Simulation summary

r2SCAN+DMFT at 600 K with a fixed double counting gives Mo3VMgN6 (space group P-31m) (double counting: fixed, bands: r2scan, kelvin: 600) a share of the density of states projected onto magnetic ions at the poorer gap edge in dynamical mean-field theory (0 if there is no gap or a wide band sets it) of 0.00 %. r2SCAN predicts that CaCl2 (space group Fm-3m) has a D_calc of 2.45 g/cm3, an energy relative to competing phases of 44 meV per atom and a cohesive energy of 4.25 eV/atom. Experiment gives CaCl2 (Pnnm) a density of 2.15 g/cm³ (given as specific gravity) and a cohesive energy of 291.5 kcal/mol. r2SCAN+rVV10 gives VScMgS4 (space group P4122) a volume of 20 Å^3/atom. r2SCAN predicts that AlNbTi2 (space group Pm) has an E_form of -0.3 eV/atom. r2SCAN gives CrGa4Ge (space group C2/m) an E_form of 0.0 eV/atom. r2SCAN predicts that CuMn3La4Si4B12(130) surface (space group C222) has a γ_surf of 1.5 J m⁻². r2SCAN+rVV10 gives MoYSbO7 (space group P2/c) an E_form of -2.4 eV/atom. r2SCAN+rVV10 predicts that Ge2S3F2 (space group C2/c) has a volume of 21 Å^3/atom.